Calculated properties

DFT-r2SCAN predicts that the (101̄0) surface of MgYGa (space group #189) (6.2 Å thick film) has a vacuum work function of 3.0 eV.